First-principles data

Li2SnBr4Cl2 (I4/mmm)
functional: MACE-MPA-0 (machine-learned potential)
remark: without LO-TO splitting
top optical phonon: 304 cm⁻¹

MgSnZn2O4 (P3m1)
functional: MACE-MPA-0 (machine-learned potential)
remark: without LO-TO splitting
top optical phonon: 535 cm⁻¹